DFT results

| formula | space group | theory | result |
|---|---|---|---|
| Ta₅MnRu₄ | #123 | DFT (r2SCAN) | resistivity times mean free path along worst axis 17.0 ×10⁻¹⁶ Ω m² |
| Y₃GaSi | #65 | DFT (r2SCAN) | resistivity times mean free path along worst axis 75.2 ×10⁻¹⁶ Ω m² |
| Y₂AgS | #63 | DFT (r2SCAN) | resistivity times mean free path along worst axis 51.7 ×10⁻¹⁶ Ω m² |
| Pd₇Cu₄Sn | #164 | DFT (r2SCAN) | resistivity times mean free path along worst axis 12.4 ×10⁻¹⁶ Ω m² |
| ordered Hf₀.₈Ti₀.₂N | #87 | DFT (r2SCAN) | resistivity times mean free path along worst axis 10.5 ×10⁻¹⁶ Ω m²; spin polarisation of current -21 % |
| Sr₅P₉ | #43 | DFT (r2SCAN) | resistivity times mean free path along worst axis 190 ×10⁻¹⁶ Ω m² |
| Ti₃RhGa₂ | #123 | DFT (r2SCAN) | resistivity times mean free path along worst axis 17.0 ×10⁻¹⁶ Ω m² |
| Ca₂IrPdN | #123 | DFT (r2SCAN) | resistivity times mean free path along worst axis 39.2 ×10⁻¹⁶ Ω m² |
| ScAu₂In | #123 | DFT (r2SCAN) | resistivity times mean free path along worst axis 14.7 ×10⁻¹⁶ Ω m² |
| Mn₃Si₄ | #139 | DFT (r2SCAN) | resistivity times mean free path along worst axis 78.3 ×10⁻¹⁶ Ω m²; spin polarisation of current -41 % |
| ScZr₂NiAu₂Al₃ | #38 | DFT (r2SCAN) | resistivity times mean free path along worst axis 37.4 ×10⁻¹⁶ Ω m² |
| MnPd4PtAs | P4/mmm | DFT (r2SCAN) | resistivity times mean free path along worst axis 18.9 ×10⁻¹⁶ Ω m²; spin polarisation of current 40 % |
| Sc₅Mg₄Ga | #123 | DFT (r2SCAN) | resistivity times mean free path along worst axis 25.6 ×10⁻¹⁶ Ω m²; spin polarisation of current 2 % |
| La₂Ir₅Ga₄ | #69 | DFT (r2SCAN) | resistivity times mean free path along worst axis 40.4 ×10⁻¹⁶ Ω m² |
| TiV₇ | #166 | DFT (r2SCAN) | resistivity times mean free path along worst axis 6.78 ×10⁻¹⁶ Ω m² |
| Ta₃Nb₂Mo₂ | #166 | DFT (r2SCAN) | resistivity times mean free path along worst axis 7.33 ×10⁻¹⁶ Ω m² |
| SrLaPd₂ | #11 | DFT (r2SCAN) | resistivity times mean free path along worst axis 22.5 ×10⁻¹⁶ Ω m² |
| ZrNb₂Mo₂ | #63 | DFT (r2SCAN) | resistivity times mean free path along worst axis 10.0 ×10⁻¹⁶ Ω m² |
| Hf₂CrNi | #123 | DFT (r2SCAN) | resistivity times mean free path along worst axis 10.1 ×10⁻¹⁶ Ω m²; spin polarisation of current 3 % |
| Ca₂FeRhSn₄ | #38 | DFT (r2SCAN) | resistivity times mean free path along worst axis 31.0 ×10⁻¹⁶ Ω m²; spin polarisation of current 41 % |
| Au₄Zn₅ | #139 | DFT (r2SCAN) | resistivity times mean free path along worst axis 9.72 ×10⁻¹⁶ Ω m² |
| Mg₂RhCu₂ | #166 | DFT (r2SCAN) | resistivity times mean free path along worst axis 10.9 ×10⁻¹⁶ Ω m² |
| Ba₃SrRh₂O₉ | #164 | DFT (r2SCAN) | resistivity times mean free path along worst axis 174 ×10⁻¹⁶ Ω m²; spin polarisation of current -100 % |
| Pt13B2 | P-1 | DFT (r2SCAN) | resistivity times mean free path along worst axis 8.38 ×10⁻¹⁶ Ω m² |